Simulation summary

| Compound | Space group | System | Theory | Remark | Result |
|---|---|---|---|---|---|
| CHOH/Ir(211) with 1.6 EtCp nm⁻² preadsorbed | - | 1.82 nm² surface supercell | rev-vdW-DF2 | this method missed its lab check on clean surfaces | formation energy (gas-phase references: CH4, H2O, H2) 0.42 eV |
| Al_Si defect near the interface of SiO2 with the polar faces of Al0.25Ga0.75N | - | 2.4 Å into the amorphous SiO2 from interface 1, the metal face, (0001), of Al0.25Ga0.75N against SiO2, at a site bonded to 4 O, Fermi level at the VBM of Al0.25Ga0.75N, against fcc Al and Si | r²SCAN | one site in one model; not checked against measurements | E_f (q = +1) 2.98 eV; E_f (q = 0) 2.30 eV; E_f (q = -1) 1.95 eV |
| CH3O adsorbed on the Rh(211) surface precovered with 5.6 × 10^14 Cl atoms/cm² | - | 1.07 nm² surface supercell | rev-vdW-DF2 | this method missed its lab check on clean surfaces | formation energy (gas-phase references: CH4, H2O, H2) 1.18 eV; change in adsorbate binding energy from the clean surface (positive = weakened, negative = strengthened) 0.78 eV |
| silicon vacancy close to the Si(111)/SiO2 interface | - | Si region, 4.9 Å from interface no. 1, 4 Si in the site's first coordination shell, εF at the Si valence band top, atoms exchanged with elemental Si | HSE | one site in one model; not checked against measurements | E_f (q = +2) 4.10 eV |
| SiH3SiH2 adsorbed on the Mo(110) surface precovered with 5.3 × 10^14 I atoms/cm² | - | 1.12 nm² surface supercell | rev-vdW-DF2 | this method missed its lab check on clean surfaces; the layer rearranges into a higher form than its reference, and a lower one may exist; an adsorbate has partly split; an adsorbed state may be short-lived | formation energy relative to SiH4(g) and H2(g) -1.74 eV; change in adsorbate binding energy from the clean surface (positive = weakened, negative = strengthened) 0.51 eV |
| adsorbed H atom on the Al-terminated RuAl(100) surface precovered with 3.7 N(CH3)2/nm² | - | 1.07 nm² surface supercell | rev-vdW-DF2 | this method missed its lab check on clean surfaces; the layer has a lower arrangement that the search missed | formation energy relative to H2(g) -0.22 eV; change in adsorbate binding energy from the clean surface (positive = weakened, negative = strengthened) -0.03 eV |
| Al(EtCp)(CH3) adsorbed on Al-terminated Ni2Al3(10-11) | - | - | r2SCAN+rVV10//rev-vdW-DF2 | the same calculation in rev-vdW-DF2 missed its lab check; an adsorbate's ring lies on the surface, and has nearly left its metal | ΔEf (vs. Al(s), CH4(g), H2(g)) 7.17 eV |
| SiH3 adsorbed on Ru/Si-terminated CsCl-type RuSi(110) precovered with 8.2 CH3 per nm² | - | 0.97 nm² surface supercell | rev-vdW-DF2 | this method missed its lab check on clean surfaces; the surface itself rearranges; the layer rearranges into a higher form than its reference, and a lower one may exist | formation energy relative to SiH4(g) and H2(g) -0.33 eV; change in adsorbate binding energy from the clean surface (positive = weakened, negative = strengthened) 1.00 eV |
| an O vacancy near the interface of orthorhombic HfO2(100) on amorphous SiO2 | - | 3.0 Å into the orthorhombic HfO2 from interface 1, at a site bonded to 4 Hf, Fermi level at the VBM of orthorhombic HfO2, against O2 molecules | HSE | one site in one model; not checked against measurements | E_f (q = +2) -1.85 eV; E_f (q = +1) 2.21 eV; E_f (q = 0) 6.37 eV; E_f (q = -1) 11.82 eV; E_f (q = -2) 17.11 eV |
| hydrogen atom on ruthenium (10-15) at a Me-amd precoverage of 2.4 per nm² | - | 1.69 nm² cell, Me-amd: N,N'-dimethylacetamidinate | r2SCAN+rVV10//rev-vdW-DF2 | the same calculation in rev-vdW-DF2 missed its lab check on clean surfaces | formation energy relative to H2(g) -0.68 eV |
| SiH2I adsorbed on Si-terminated MnP-type RhSi(011) (axes b < a < c) precovered with 4.4 CH2CHCH2 per nm² | - | 1.58 nm² cell | r2SCAN+rVV10//rev-vdW-DF2 | the same calculation in rev-vdW-DF2 missed its lab check on clean surfaces; the layer rearranges into a higher form than its reference, and a lower one may exist | formation energy (gas-phase references: SiH4, HI, H2) -1.46 eV; change in adsorbate binding energy from the clean surface (positive = weakened, negative = strengthened) 1.02 eV |
| C on Si's site near the interface of SiO2 on the polar faces of 4H-SiC | - | 0.9 Å into the amorphous SiO2 from interface 2, the C face, (000-1), of 4H-SiC against SiO2, at a site bonded to 1 C + 3 O, Fermi level at the VBM of 4H-SiC, against graphite and Si | r²SCAN | one site in one model; not checked against measurements | E_f (q = 0) 5.19 eV; E_f (q = -1) 9.67 eV; E_f (q = -2) 13.09 eV |
| interstitial H near the interface of SiO2 on Si0.5Ge0.5(001) strained to Si | - | 0.4 Å into the amorphous SiO2 from interface 2, bonded to 1 Si at charge +1, bonded to 1 Si at charge -1, Fermi level at the VBM of Si0.5Ge0.5, against H2 molecules | HISS | one site in one model; not checked against measurements | E_f (q = -1) 2.00 eV |
| H_i close to the Si(111)–Si3N4 boundary | - | interface 2, depth 3.1 Å (a-Si3N4), coordinated by 2 Si at charge +1 and by 1 Si at charge -1, EF = Si VBM, H2 reference molecules | HSE | one site in one model; includes a wider rearrangement of the stack; not converged with the cell's size; not checked against measurements | E_f (q = +1) -2.43 eV |
| interstitial hydrogen near the interface between amorphous La2O3 and the underlying amorphous HfO2 | - | depth 5.3 Å in a-La2O3 from interface 2, q = +1: 1 La and 1 O neighbours, q = -1: 3 La neighbours, EF = E_VBM(a-La2O3), referenced to gas-phase H2 | HSE | one site in one model; not checked against measurements | E_f (q = +1) -3.10 eV |
| adsorbed SiHCl2 on the Si-terminated CoSi2(111) slab with a preadsorbed iPr-amd coverage of 1.3 nm⁻² | - | 1.49 nm² cell, iPr-amd: N,N'-diisopropylacetamidinate | rev-vdW-DF2 | this method missed its lab check on clean surfaces | formation energy (gas-phase references: HCl, SiH4, H2) -2.73 eV |
| an Al vacancy near the interface of pseudomorphic Al0.5Ga0.5N on GaN(0001) | - | 1.0 Å into the Al0.5Ga0.5N from interface 2, the N face, (000-1), of GaN against Al0.5Ga0.5N, at a site bonded to 4 N, Fermi level at the VBM of GaN, against fcc Al | HSE | one site in one model; the defect moves or rebonds away from this site; not converged with the cell's size; a hybrid's energy for a metal is a doubtful reference; not checked against measurements | E_f (q = +4) 7.45 eV; E_f (q = +3) 7.42 eV |
| near-interface O vacancy in Al2O3/In0.5Ga0.5As(110) | - | 0.8 Å into the amorphous Al2O3 from interface 2, the lower (110) face of In0.5Ga0.5As against Al2O3, at a site bonded to 2 Al + 1 Ga, Fermi level at the VBM of In0.5Ga0.5As, against O2 molecules | HISS | one site in one model; not converged with the cell's size; not checked against measurements | E_f (q = -2) 8.33 eV |
| near-interface O vacancy in HfO2/GaAs(110) | - | 4.2 Å into the amorphous HfO2 from interface 1, the upper (110) face of GaAs against HfO2, at a site bonded to 4 Hf, Fermi level at the VBM of GaAs, against O2 molecules | HISS | one site in one model; includes a wider rearrangement of the stack; not checked against measurements | E_f (q = 0) 6.58 eV; E_f (q = -1) 8.19 eV |
| interstitial H near the interface of amorphous La2O3 on amorphous SiO2 | - | 5.3 Å into the amorphous La2O3 from interface 2, bonded to 1 O at charge +1, bonded to 3 La at charge -1, Fermi level at the VBM of amorphous La2O3, against H2 molecules | r²SCAN | one site in one model; not converged with the cell's size; not checked against measurements | E_f (q = -1) 2.44 eV |
| interstitial H near the interfaces of the HfO2/SiO2/Si(110) structure | - | 1.2 Å into the Si from interface 1, the upper (110) face of Si against SiO2, bonded to 1 O at charge +1, bonded to 1 Si at charge -1, Fermi level at the VBM of Si, against H2 molecules | r²SCAN | one site in one model; not checked against measurements | E_f (q = 0) 0.99 eV |
| V_Si near the interface of HfO2/SiO2 on Si0.5Ge0.5(001) strained to Si | - | 7.4 Å into the Si0.5Ge0.5 from interface 1, the upper (001) face of Si0.5Ge0.5 against SiO2, at a site bonded to 4 Si, Fermi level at the VBM of Si0.5Ge0.5, against Si | HSE | one site in one model; the defect moves or rebonds away from this site; its rebonding leaves an atom further out short of a bond; not checked against measurements | E_f (q = -2) 3.36 eV |
| Al(CH3CH(CH2)CH3)(acac) adsorbed on Al/Cu-terminated η2-CuAl(001) (axes b < c < a) | - | acac: acetylacetonate | optB88-vdW//rev-vdW-DF2 | the same calculation in rev-vdW-DF2 missed its lab check | formation energy taking Al(s), CH4(g), H2O(g) and H2(g) as the reference states 3.19 eV |
| NbSi2 | P6222 | neutral Nb vacancy, rich limits set by the pure elements or spontaneous vacancies, ignoring other compounds | PBEsol on r2SCAN geometries | not checked against measurements | E_f (Nb-rich) 3.84 eV; E_f (Si-rich) 1.87 eV |
| interstitial H near the interface of orthorhombic Hf0.5Zr0.5O2(100) on amorphous Al2O3 | - | 1.4 Å into the amorphous Al2O3 from interface 1, bonded to 1 O at charge +1, bonded to 1 Hf + 1 Zr at charge -1, Fermi level at the VBM of orthorhombic Hf0.5Zr0.5O2, against H2 molecules | r²SCAN | one site in one model; the H stays a proton, with its electrons on the stack's own atoms; not checked against measurements | E_f (q = 0) 1.54 eV |
| interstitial hydrogen near the interface between amorphous Al2O3 and the underlying amorphous Si3N4 | - | amorphous Si3N4 layer, 1.1 Å away from interface 2, bonded to 1 oxygen when the charge is +1, and to 1 aluminum and 1 silicon when it is -1, Fermi level at the top of the valence band of amorphous Si3N4, with respect to H2 molecules | HISS | one site in one model; its depth differs with its charge; not checked against measurements | E_f (q = +1) -1.41 eV |
| CH3CH(CH3)O adsorbate on a Si/Ti-terminated (131) slab of C54-type TiSi2 (bulk axes a < b < c) | - | - | r2SCAN+rVV10//rev-vdW-DF2 | the same calculation in rev-vdW-DF2 missed its lab check | formation energy (gas-phase references: CH4, H2O, H2) 0.38 eV |
| N_O defect near the interface between amorphous Al2O3 and the amorphous InGa3Zn2O8 beneath it | - | 0.2 Å into the amorphous InGa3Zn2O8 from interface 1, at a site bonded to 1 Al + 1 Ga + 1 Zn, Fermi level at the VBM of amorphous InGa3Zn2O8, against N2 molecules and O2 molecules | HISS | one site in one model; not checked against measurements | E_f (q = 0) 4.78 eV; E_f (q = -1) 7.97 eV |
| SiI2OCH(CH2N(CH3)2)(CH3) adsorbed on Ni/Si-terminated NiSi(111) precovered with 10.4 O per nm² | - | 1.54 nm² cell | r2SCAN+rVV10//rev-vdW-DF2 | the same calculation in rev-vdW-DF2 missed its lab check on clean surfaces; the surface itself rearranges; the layer rearranges into a lower form than its reference; an adsorbed state may be short-lived; may include a further rebuilding of the surface | formation energy (against CH4(g), NH3(g), H2O(g), SiH4(g), HI(g) and H2(g)) 1.28 eV; change in adsorbate binding energy from the clean surface (positive = weakened, negative = strengthened) 1.08 eV |
| Al(CH3)2 adsorbed on Al/Cu-terminated θ-CuAl2(101) | - | - | optB88-vdW//rev-vdW-DF2 | the same calculation in rev-vdW-DF2 missed its lab check | ΔEf (vs. Al(s), CH4(g), H2(g)) 0.37 eV |
| Me-amd adsorbed on Si-terminated NiSi2(111) precovered with 5.2 Cl per nm² | - | 1.15 nm² cell, Me-amd: N,N'-dimethylacetamidinate | optB88-vdW//rev-vdW-DF2 | the same calculation in rev-vdW-DF2 missed its lab check on clean surfaces | formation energy (gas-phase references: CH4, NH3, H2) 2.38 eV; change in adsorbate binding energy from the clean surface (positive = weakened, negative = strengthened) -0.51 eV |
| Ga_Si defect near the interface of Si3N4 with the polar faces of Al0.25Ga0.75N | - | 1.9 Å into the amorphous Si3N4 from interface 1, the metal face, (0001), of Al0.25Ga0.75N against Si3N4, at a site bonded to 4 N, Fermi level at the VBM of Al0.25Ga0.75N, against α-Ga and Si | HISS | one site in one model; includes a wider rearrangement of the stack; the defect moves or rebonds away from this site; a hybrid's energy for a metal is a doubtful reference; not checked against measurements | E_f (q = +1) 1.42 eV |